Calculated properties

PBEsol gives HfTiO4 (Pmn21) (+3% uniaxial strain along [010]) an energy relative to the unstrained cell of 3.306 meV/atom and a uniaxial stress, positive in tension of 2.032 GPa.
Tersoff (force field) gives GeSi$_{7}$ (No. 25) (+1.5% shear strain between [100] and [010]) an energy relative to the unstrained cell of 0.509 meV/atom and a shear stress of 0.534 GPa.
r²SCAN gives GaAlN$_{2}$ (No. 156) (-1.6% biaxial strain in the (0001) plane) an energy relative to the unstrained cell of 8.916 meV/atom and a mean in-plane stress, positive in tension of -8.052 GPa.
rigid-ion Morse (force field) gives MgZn5O6 (P3m1) (+2% uniaxial strain along [1-100], other dimensions held) an energy relative to the unstrained cell of 2.941 meV/atom and a uniaxial stress, positive in tension of 3.994 GPa.
PET-OMat-S (machine-learned potential) gives In$_{2}$Hf$_{2}$O$_{7}$ (No. 12) (+2.25% shear strain between [010] and [100]) an energy relative to the unstrained cell of 0.830 meV/atom and a shear stress of 0.774 GPa.
LDA gives cubic barium titanate (No. 221) (-1% biaxial strain in the (001) plane) an energy relative to the unstrained cell of 3.149 meV/atom and a mean in-plane stress, positive in tension of -4.050 GPa.
PET-OMAD-S (machine-learned potential) predicts that CuAu-ordered Ga$_{2}$PAs (+1% biaxial strain in the (001) plane, other dimensions held) has an energy relative to the unstrained cell of 2.131 meV/atom and a mean in-plane stress, positive in tension of 1.562 GPa.
MACE-MPA-0 (machine-learned potential) predicts that Fe$_{2}$PtNi$_{9}$ (No. 123) (+2% biaxial strain in the (001) plane) has an energy relative to the unstrained cell of 6.970 meV/atom and a mean in-plane stress, positive in tension of 4.566 GPa.
r²SCAN gives a sheet of WMoS4 (+2% biaxial strain in its plane) an energy relative to the unstrained cell of 12.21 meV/atom and a mean in-plane stress, positive in tension of 3.392 N/m.
PET-OMAD-S (machine-learned potential) predicts that Ti3Mo3Co7 (R3m) (+0.75% biaxial strain in the (11-20) plane) has an energy relative to the unstrained cell of 1.755 meV/atom and a mean in-plane stress, positive in tension of 3.010 GPa.
PET-MAD-S 1.6 (machine-learned potential) predicts that Ti$_{3}$W$_{4}$ (No. 69) (+1.6% uniaxial strain along [001], other dimensions held) has an energy relative to the unstrained cell of 3.297 meV/atom and a uniaxial stress, positive in tension of 3.980 GPa.
PBEsol predicts that Cu$_{3}$In$_{2}$AlO$_{6}$ (No. 164) (+0.5% biaxial strain in the (10-10) plane) has an energy relative to the unstrained cell of 0.507 meV/atom and a mean in-plane stress, positive in tension of 1.492 GPa.
PET-OMAD-S (machine-learned potential) predicts that ScAlN$_{2}$ (No. 156) (+1.5% biaxial strain in the (0001) plane) has an energy relative to the unstrained cell of 3.304 meV/atom and a mean in-plane stress, positive in tension of 2.489 GPa.
r²SCAN gives Si$_{3}$Ge$_{5}$ (No. 25) (-0.75% biaxial strain in the (100) plane) an energy relative to the unstrained cell of 1.625 meV/atom and a mean in-plane stress, positive in tension of -1.436 GPa.
MACE-MPA-0 (machine-learned potential) predicts that manganese selenide (MnSe) (No. 194) (+2.4% biaxial strain in the (11-20) plane) (remark: not the ground state) has an energy relative to the unstrained cell of 6.806 meV/atom and a mean in-plane stress, positive in tension of 2.238 GPa.
PET-MAD-S 1.6+D3(BJ) (machine-learned potential) gives Ca$_{4}$ZnO$_{5}$ (No. 139) (+3% uniaxial strain along [001]) an energy relative to the unstrained cell of 6.809 meV/atom and a uniaxial stress, positive in tension of 5.357 GPa.